First-principles data

Ta2C [I4/mcm]
functional: PBEsol
density of states within about 0.2 eV of the Fermi level: 0.438 states/eV per atom

CaLaAg [I4mm, #107]
functional: SevenNet-l3i5 (machine-learned potential)
lowest optical phonon at the zone centre (negative if imaginary): 76.91 cm⁻¹

Ti [P6/mmm, #191]
functional: LDA
density of states within about 0.2 eV of the Fermi level: 1.014 states/eV per atom
mean Fermi velocity: 2.392 10⁵ m/s

CrS [P63/mmc]
functional: r²SCAN
remark: not the ground state
net magnetic moment: 2.0 μB/atom

Fe9Mo3Co2 [Amm2, #38], under 5 GPa
functional: r²SCAN
remark: doubtful
theoretical band gap: 0.0 eV

MnFe3Co2Pt4 [Pmm2, #25], fixed MnFe3Co2Ni4 cell
functional: r²SCAN
density of states within about 0.2 eV of the Fermi level: 0.659 states/eV per atom
spin polarisation near the Fermi level: -43.23 %
largest spin moment on one atom: 3.128 μB

LaBiCu2O4 [P-3m1, #164], fixed LaYCu2O4 cell
functional: PBEsol
mean electron effective mass: 0.76 m_e

Ir3Pb7 [Im-3m, #229]
functional: SevenNet-l3i5 (machine-learned potential)
volume: 25 Å³/atom